Task: estimate the rVV10 result for a bismuth atom occupying a palladium lattice site in PdSiS3 (C2/m, #12) (1/6 substitution) (remark: doubtful: the moment doesn't fit the electron count, so bands are partly filled on this k-mesh).
Answer: net spin moment of the cell 0.781 μB and largest spin moment on one atom 0.359 μB

Task: estimate the PBEsol result for a copper atom occupying a zinc lattice site (site 2 of 7) in Zn7MgS4Se4 (P1, #1) (1/14 substitution) (remark: doubtful).
Answer: net spin moment of the cell 0.221 μB and largest spin moment on one atom 0.067 μB

Task: estimate the r²SCAN result for Au substituting for Co in CoOsF6 (R-3) (1 in 4) (remark: doubtful: two programs disagree under PBEsol).
Answer: net spin moment of the cell 18 μB

Task: estimate the PBEsol+U result for a germanium atom occupying an oxygen lattice site (site 2 of 2) in ramsdellite titanium dioxide (Pnma, #62) (1/16 substitution).
Answer: net spin moment of the cell 2 μB and largest spin moment on one atom 0.566 μB

Task: estimate the r²SCAN result for a neutral missing silver atom in Ag3CoC6N6 (P-31m, #162) (32 atoms/cell).
Answer: net spin moment of the cell 1 μB and largest spin moment on one atom 0.245 μB

Task: estimate the PBEsol result for a neutral H vacancy (1-fold site) in Sr2PtH4 (I4/mmm) (35-atom cell).
Answer: net spin moment of the cell 1 μB and largest spin moment on one atom 0.088 μB

Task: estimate the DD-r2SCANH result for a neutral missing cadmium atom (site 4 of 6) in Zn2Cd6SSe7 (P3m1, #156) (48 atoms/cell) (remark: doubtful).
Answer: net spin moment of the cell 0.000 μB

Q: What does PBEsol give for a neutral missing niobium atom (site 1 of 3) in tantalum niobium oxide (TaNb3O10) (P1, #1) (28 atoms/cell) (remark: doubtful: it relaxed to a cell whose proportions differ from the given one's by over 8%)?
A: The net spin moment of the cell is 1 μB and the largest spin moment on one atom is 0.370 μB.

Task: estimate the BLYP+D3 result for a neutral Te-on-Br antisite in Sr2TeBr2 (R-3m) (35-atom cell).
Answer: net spin moment of the cell 1 μB and largest spin moment on one atom 0.693 μB

Task: estimate the rVV10 result for a neutral missing bromine atom in TlGeF2Br (P-1, #2) (30 atoms/cell) (remark: doubtful: this method may have relaxed the cell to another structure than the given one).
Answer: net spin moment of the cell 1 μB and largest spin moment on one atom 0.118 μB

Task: estimate the PBEsol result for a germanium atom occupying a phosphorus lattice site (site 1 of 2) in Sn2Mg2P3As (C2, #5) (1/12 substitution) (remark: doubtful).
Answer: net spin moment of the cell 0.111 μB and largest spin moment on one atom 0.033 μB

Task: estimate the r²SCAN result for a neutral missing fluorine atom in magnesium chromium fluoride (MgCrF6) (P312, #149) (24 atoms/cell).
Answer: net spin moment of the cell 7 μB and largest spin moment on one atom 2.181 μB

Task: estimate the PBEsol result for Ir substituting for Cu in stannite Cu2ZnGeSe4 (I-42m) (1 in 8) (remark: doubtful: the moment doesn't fit the electron count, so bands are partly filled on this k-mesh).
Answer: net spin moment of the cell 0.962 μB and largest spin moment on one atom 0.387 μB

Q: What does PBEsol+U give for a tantalum atom occupying a neptunium lattice site (next to 4 O and 2 S) in Np4SO3 (Pm-3m, #221) (12.5% Ta substitution)?
A: The net spin moment of the cell is 28.04 μB and the largest spin moment on one atom is 3.429 μB.

Q: What does r2SCAN+D3(BJ) give for Ge substituting for B in NaBC (P-6m2) (1 in 12) (remark: doubtful)?
A: The net spin moment of the cell is 0.000 μB and the largest spin moment on one atom is 0.000 μB.

Q: What does TASK give for a nickel atom occupying a rhodium lattice site in sodium rhodium selenide (NaRhSe2) (R-3m, #166) (1/7 substitution)?
A: The net spin moment of the cell is 0.996 μB and the largest spin moment on one atom is 0.902 μB.

Q: What does LDA give for a lead atom occupying a gallium lattice site (site 2 of 2) in AlGaB2N4 (P3m1, #156) (25% Pb substitution) (remark: doubtful)?
A: The net spin moment of the cell is 0.411 μB and the largest spin moment on one atom is 0.056 μB.

Q: What does r2SCAN+rVV10 give for a tin atom occupying an aluminum lattice site in lithium cadmium aluminum selenide (LiCd2AlSe4) (I-4, #82) (1/5 substitution)?
A: The net spin moment of the cell is 0.932 μB and the largest spin moment on one atom is 0.160 μB.

Task: estimate the LDA result for a hafnium atom occupying a copper lattice site in Cu2ZnSnSe4 (CZTSe) (I-42m, #121) (1/8 substitution) (remark: doubtful).
Answer: net spin moment of the cell 0.002 μB and largest spin moment on one atom 0.001 μB

Task: estimate the SCAN+rVV10 result for a silicon atom occupying a nitrogen lattice site in NbSrNO2 (P4mm, #99) (1/8 substitution) (remark: doubtful).
Answer: net spin moment of the cell 0.334 μB and largest spin moment on one atom 0.075 μB

Task: estimate the r²SCAN result for a neutral missing hydrogen atom (site 2 of 2) in Cs5H4Br (C2/m, #12) (30 atoms/cell).
Answer: net spin moment of the cell 1 μB and largest spin moment on one atom 0.026 μB

Q: What does r2SCAN+rVV10 give for Se substituting for I (site 1 of 2) in NaTl2BiI6 (R3) (1 in 18)?
A: The net spin moment of the cell is 1 μB and the largest spin moment on one atom is 0.352 μB.

Q: What does HSE03 give for Li substituting for Ni in LaNiO3 (R-3c) (1 in 8)?
A: The net spin moment of the cell is 5 μB and the largest spin moment on one atom is 1.278 μB.

Q: What does HISS give for a tin atom occupying a tungsten lattice site (next to 6 Te) in Mo2W2STe7 (P3m1, #156) (1/6 substitution) (remark: doubtful)?
A: The net spin moment of the cell is 0.222 μB and the largest spin moment on one atom is 0.418 μB.

Q: What does r²SCAN give for a tantalum atom occupying an osmium lattice site in OsRb2F2Br4 (C2/m, #12) (1/4 substitution)?
A: The net spin moment of the cell is 6.991 μB and the largest spin moment on one atom is 1.146 μB.

Q: What does r2SCAN+rVV10 give for a titanium atom occupying a copper lattice site in 3R-CuLaO2 (1/8 substitution)?
A: The net spin moment of the cell is 3 μB.

Q: What does HSE06 give for a neutral missing tungsten atom in tungsten chromium platinum nitride (WCr2PtN) (P4/mmm, #123) (40 atoms/cell)?
A: The net spin moment of the cell is 1.232 μB and the largest spin moment on one atom is 2.778 μB.

Task: estimate the r2SCAN+D3(BJ)-ATM result for a hydrogen atom occupying an oxygen lattice site (4-fold site) in A-lanthanum oxide (1/27 substitution) (remark: doubtful).
Answer: net spin moment of the cell 0.248 μB and largest spin moment on one atom 0.008 μB

Task: estimate the r2SCAN+rVV10 result for a neutral As vacancy in H2MnAsO5 (C2/c) (36-atom cell) (remark: not the ground state).
Answer: net spin moment of the cell 11 μB and largest spin moment on one atom 2.745 μB

Task: estimate the r2SCAN+D4 result for a neutral missing mercury atom (site 5 of 5) in mercury zinc telluride (Hg5ZnTe6) (P3m1, #156) (48 atoms/cell) (remark: doubtful: the moment doesn't fit the electron count, so bands are partly filled on this k-mesh).
Answer: net spin moment of the cell 1.269 μB and largest spin moment on one atom 0.089 μB

Q: What does r2SCAN+rVV10 give for a neutral missing tellurium atom (site 2 of 4) in molybdenum vanadium rhenium telluride (Mo2VReTe8) (Imm2, #44) (24 atoms/cell) (remark: doubtful: the moment doesn't fit the electron count, so bands are partly filled on this k-mesh)?
A: The net spin moment of the cell is 1.374 μB and the largest spin moment on one atom is 1.007 μB.

Q: What does rVV10 give for Fe substituting for W in WMoSe4 (P-6m2) (1 in 4)?
A: The net spin moment of the cell is 2 μB and the largest spin moment on one atom is 1.981 μB.